Simulation summary

BaHf5Sn3 in Pmmn, orthorhombic by DFT-r2SCAN => magnetization M 0.00 μB per atom
Ca3Zr2O4 in P-3m1, trigonal by DFT-r2SCAN => formation energy from the elements -2.76 eV/atom
AlGe2MoN5 in Cmc2_1, orthorhombic by DFT-r2SCAN => V/N 10.9 Å³/atom
CdTe in P4_2/mnm, tetragonal by HSE06 with spin-orbit coupling => theoretical band gap 1.39 eV [lab value: CdTe (phase not stated): band gap 1.5 eV (unstressed)]
FeCN3H6S2 in P2_1/c, monoclinic by r2SCAN+rVV10 => B_0 20 GPa
MgOs2O6 in P42/mnm, couplings: orders-hse06, transition: Néel, kelvin: 300 by HSE06 fit to orders, Monte Carlo (remark: classical, and 1400 K with the quantum factor) => T_N (HSE06, fit to magnetic configurations) 840 K
Th2COTe in P3m1 by r2SCAN+rVV10 => V/N 22.2 Å³/atom
MgZn2GaN3 in Cm by DFT-HSE06 => theoretical E_g^dir 1.87 eV